Simulation summary

Formula  Space group  System  Functional  Density of electronic states g(E) within roughly 0.4 eV on either side of the Fermi level [states/eV per atom]
Zr7C3N4  C2/m  neutral N interstitial, 42-atom cell  OFR2  0.262
Hf<sub>5</sub>NbN<sub>6</sub>  R32  -  HSE06 hybrid DFT  0.227